{"compound": "an α-In2Se3-type monolayer of Ga2Se3", "system": "at -2% biaxial strain, uniform polarization reversal at fixed lattice, at the transition state", "method": "r²SCAN+rVV10", "remark": "not checked against measurements", "shortest Ga–Se bond length for 5-coordinate Ga [Å]": 2.32, "longest Ga–Se bond distance at the 5-coordinate Ga site [Å]": 3.46, "shortest Ga–Se bond length for 6-coordinate Ga [Å]": 2.34, "longest Ga–Se bond distance at the 6-coordinate Ga site [Å]": 3.48}